{"compound": "AuAgSn", "space_group": "Imm2, No. 44", "method": "r²SCAN+SOC", "ΔH_f [eV per atom]": 0.0}
{"compound": "Zn2GeSiN4", "space_group": "I-42m, No. 121", "method": "PET-OMat-S (machine-learned potential)", "ΔH_f [eV per atom]": -0.5}
{"compound": "Co2NiAl2", "space_group": "R3m, No. 160", "method": "AM05", "remark": "doubtful: it includes the strain energy of another functional's geometry", "ΔH_f [eV per atom]": -0.4}
{"compound": "K2ScF5", "space_group": "P4/mmm, No. 123", "method": "r²SCAN", "ΔH_f [eV per atom]": -3.6}